First-principles data

rhombohedral AcCsSSe in R3m, (11-20)-oriented surface, film thickness 4.5 Å by sX-LDA => calculated band gap 2.7 eV
monoclinic I₂NbSeTe in C2/m by HSEsol => calculated band gap 1.3 eV
monoclinic ordered Hg₀.₂Zn₀.₈S₀.₄Te₀.₆ in Cm, (010)-oriented surface, film thickness 8.3 Å by r²SCAN => calculated band gap 2.0 eV
monoclinic GaPRb in C2/m, (010)-oriented surface, film thickness 7.9 Å by N12-SX => calculated band gap 1.1 eV
Zr2C, (001) film, about 9 Å thick, with Ti for the outermost Zr by HISS => calculated band gap 0.0 eV
Ag₆Au₅Ga, (001)-cut slab, ~12 Å slab cut parallel to the {110} planes of the tetragonal parent structure by HSEsol => calculated band gap 0.0 eV
monoclinic AuS₂Sb₂ in P2₁/m by rVV10 => calculated band gap 0.0 eV
monoclinic Se₅Sn in C2/m, two-dimensional crystal, 4-layer slab by HSE06+D3 => calculated band gap 0.9 eV
monoclinic Co₆Fe₃Ni₂Pd₄ in Cm by r²SCAN => calculated band gap 0.0 eV
RbScHgBr6 in P312 by HSE06 => calculated band gap 3.2 eV
monoclinic Nb₂Se₄V in C2/m, (010)-oriented surface, film thickness 8.6 Å by HSE06 (remark: not the ground state) => calculated band gap 0.0 eV
monoclinic O₁₄PbSrTi₆ in Pm by evGW0@PBEsol => calculated band gap 4.4 eV
orthorhombic MgO₂Sn in Ama2, (010)-oriented surface, film thickness 9.3 Å by HISS => calculated band gap 2.8 eV
monoclinic AgHgRbTe₂ in C2/m, (100)-oriented surface, film thickness 20.6 Å by HSE06 => calculated band gap 1.0 eV
orthorhombic AgBi₂CuIn₂ in F222 by HSEsol => calculated band gap 0.0 eV
tetragonal Al₂As₃B in I-4m2, (100)-oriented surface, film thickness 9.4 Å by SCAN+rVV10 (remark: doubtful: so small a gap may close between the k-points) => calculated band gap 0.0 eV